{"formula": "Sm(NH2SO3)3·2H2O", "sg": "P-1, #2", "xc": "r²SCAN+rVV10", "S 3p orbital occupancy per atom": 1.3, "centre of gravity of the occupied S 3p states with respect to the top of the valence band [eV]": -6.28, "O 2p orbital occupancy per atom": 4.9, "centre of gravity of the occupied O 2p states with respect to the top of the valence band [eV]": -2.79}
{"formula": "SrAg2Au", "sg": "Cmcm, #63", "xc": "r2SCAN meta-GGA", "intraband plasma frequency [eV]": 4.40, "rms electron group velocity at EF [×10⁵ m/s]": 7.65, "ρλ [×10⁻¹⁶ Ω m²]": 20.5, "smallest intraband plasma frequency [eV]": 3.26, "maximum plasma energy ħω_p [eV]": 5.25, "product of bulk resistivity and mean free path (ρ0λ) along the optimal axis [×10⁻¹⁶ Ω m²]": 15.6}
{"formula": "DyFeTeO6", "sg": "P-31c, #163", "xc": "r²SCAN+U shifted to the HSE06 gap", "no(589 nm)": 2.02, "refractive index along the c axis at 589 nm": 1.93}
{"formula": "matlockite-type lead fluorobromide", "xc": "r2SCAN meta-GGA", "Pb 6s orbital occupancy per atom": 1.9, "centre of gravity of the occupied Pb 6s states with respect to the top of the valence band [eV]": -5.90, "Pb 6p orbital occupancy per atom": 0.9, "centre of gravity of the occupied Pb 6p states with respect to the top of the valence band [eV]": -3.14, "Br 4p orbital occupancy per atom": 5.4, "centre of gravity of the occupied Br 4p states with respect to the top of the valence band [eV]": -1.24}